According to revPBE, BVCSn [No. 156] (remark: doubtful: it includes the strain energy of another functional's geometry) has a formation energy of 0.26 eV per atom.
At the DFT (LDA) level, Ge₄S₂SeTe [No. 6] (remark: doubtful: it includes the strain energy of another functional's geometry) shows a formation energy of -0.21 eV per atom.